## TiN(001)/monoclinic HfO2(010)/TiN(001) capacitor with excess oxygen (7.5 atoms/nm²), mean line of the regular Ti atoms inside the electrode in a stack
PBEsol on r2SCAN geometries results
remark: one small model of the interface
σ(ΔE_B) over atoms for Ti 2p (initial state): 0.04 eV

## orthorhombic Hf0.5Zr0.5O2 between TiN(111) electrodes, mean line of the regular Ti atoms inside the electrode in a stack
PBEsol on r2SCAN geometries results
remark: one small model of the interface
σ(ΔE_B) over atoms for Ti 2p (initial state): 0.06 eV